DFT results

formula  symmetry  case  method  remark  work function Φ [eV]
(11-20) MnCo surface  P-6m2, no. 187  6.1 Å slab  PBEsol  doubtful  4.17
W2Mo  Fmmm  (010) surface, 11.1 Å film  LDA  -  4.63
(110) InLiO surface  P4/mmm, no. 123  8.6 Å slab  PW91  -  4.18
(11-20) PbSnTe2 surface  R-3m, no. 166  6.7 Å slab  LDA  -  4.47
WSSe  R3m, no. 160  2D sheet, number of layers: 4  revPBE  doubtful  3.14
Si  -  slab cut parallel to the (001) plane, about 10 Å thick, with lead in place of the outermost silicon  LDA  -  3.98
(010) Mn2Fe2Co surface  Cm, no. 8  4.8 Å slab  vdW-DF-cx  doubtful  4.20
HfZr3N4  P-6m2  (11-20) surface, 4.7 Å film  PBEsol  -  3.69